Simulation summary

## Nd4Ni7In8 in Cmmm
r2SCAN results
density ρ: 8.35 g/cc
formation energy with respect to competing phases: 4 meV atom⁻¹
electronic DOS g(E$_F$): 0.50 per eV per atom

## AlCuTeSe in #9
r²SCAN+rVV10 results
density ρ: 5.12 g/cc
formation energy with respect to competing phases: 15 meV atom⁻¹
cohesive energy of the solid: 3.82 eV atom⁻¹

## IrO$_2$ in #136
r²SCAN+rVV10 results
density ρ: 11.78 g/cc
formation energy with respect to competing phases: -245 meV atom⁻¹
cohesive energy of the solid: 5.42 eV atom⁻¹
electronic DOS g(E$_F$): 0.46 per eV per atom
expt.: density 11.7 g/cm³ (tetragonal, 298 K), cohesive energy 4.6736 eV per atom (tetragonal, 0 K)

## EuH in #225
r2SCAN results
density ρ: 7.19 g/cc
formation energy with respect to competing phases: 39 meV atom⁻¹
cohesive energy of the solid: 2.76 eV atom⁻¹
electronic DOS g(E$_F$): 0.47 per eV per atom

## AgSrGe$_2$ in #62
r2SCAN results
density ρ: 6.11 g/cc
formation energy with respect to competing phases: 21 meV atom⁻¹
cohesive energy of the solid: 3.53 eV atom⁻¹
electronic DOS g(E$_F$): 0.26 per eV per atom

## KAgZrS3 in P21/m
r2SCAN results
density ρ: 3.89 g/cc
formation energy with respect to competing phases: -17 meV atom⁻¹
cohesive energy of the solid: 4.43 eV atom⁻¹

## Y7MoNi8Bi8 in F-43m
HSEsol results
density ρ: 9.38 g/cc
formation energy with respect to competing phases: 101 meV atom⁻¹

## BaTbAgS3 in C2/m
HSE06 results
density ρ: 5.56 g/cc
formation energy with respect to competing phases: 7 meV atom⁻¹

## Sn$_2$MnO$_6$ in #60
r²SCAN+U+rVV10 results
density ρ: 6.62 g/cc
formation energy with respect to competing phases: 41 meV atom⁻¹

## ZrMoO4 in P2/c
r²SCAN+U+rVV10 results
density ρ: 5.80 g/cc
formation energy with respect to competing phases: 80 meV atom⁻¹

## wurtzite-derived BeSiN$_2$, non-spin-polarized
r2SCAN results
density ρ: 3.24 g/cc
cohesive energy of the solid: 5.91 eV atom⁻¹
expt.: BeSiN2 (Pna21): density 3.24 g/cm³ (298 K, X-ray)

## ZnBe2Te3 in Imm2
r2SCAN results
density ρ: 5.27 g/cc
cohesive energy of the solid: 3.14 eV atom⁻¹